Compound; Symmetry; Theory; Remark; Energy of mixing from TiNi2Te3 and ZrNi2Te3 in the P21/m structure [meV/atom]
monoclinic ordered Zr0.5Ti0.5Ni2Te3; Pm; DFT-LDA; doubtful: it includes the strain energy of another functional's geometry; 3.154